Computed values

Calculations on surface decomposition of MoO2Cl2* to MoOCl2* + O* on the Si termination of tetragonal-phase MoSi2(112) with r²SCAN+rVV10//rev-vdW-DF2 (remark: the same calculation in rev-vdW-DF2 missed its lab check) yield an Ea from the adsorbed reactant of 0.17 eV and a saddle-point energy with respect to the gaseous reactant of -3.07 eV.

With RPBE//rev-vdW-DF2, we obtain for the reaction Rh(acac)(CO)2* + O* → Rh(CO)2* + CH3C(O)2CHC(CH3)O* on Rh(111) precovered with 7.6 O per nm² (1.57 nm² cell, acac: acetylacetonate) (remark: the layer rearranges into a higher form than its reference, and a lower one may exist; the search may have missed a lower arrangement of the layer; the barrier may be too low, as DFT didn't follow the whole path; DFT didn't follow the whole path) a transition-state energy relative to the separately adsorbed reactants of 2.03 eV.

Calculations on Co(acac)2(ad) + O(ad) → Co(CH3C(O)CHC(CH2)O)(acac)(ad) + OH(ad) on the (0001) face of cobalt (acac: acetylacetonate) with r²SCAN+rVV10//rev-vdW-DF2 (remark: the same calculation in rev-vdW-DF2 missed its lab check; its magnetic state may differ from rev-vdW-DF2's; the barrier may be too low, as DFT didn't follow the whole path) yield a transition-state energy relative to the separately adsorbed reactants of 0.60 eV.

Calculations on (CH3)3CN* on Mo(321) (A = 1.67 nm²) with RPBE//rev-vdW-DF2 (remark: not checked against measurements) yield an average formation energy per adsorbate at a coverage of 0.6 nm⁻², relative to gas-phase CH4, NH3 and H2 of 2.58 eV, an average formation energy per adsorbate at a coverage of 1.2 nm⁻², relative to gas-phase CH4, NH3 and H2 of 2.61 eV, an average formation energy per adsorbate at a coverage of 1.8 nm⁻², relative to gas-phase CH4, NH3 and H2 of 2.66 eV, an average formation energy per adsorbate at a coverage of 2.4 nm⁻², relative to gas-phase CH4, NH3 and H2 of 2.70 eV, an average formation energy per adsorbate at a coverage of 3.0 nm⁻², relative to gas-phase CH4, NH3 and H2 of 2.92 eV and an average formation energy per adsorbate at a coverage of 3.6 nm⁻², relative to gas-phase CH4, NH3 and H2 of 3.11 eV.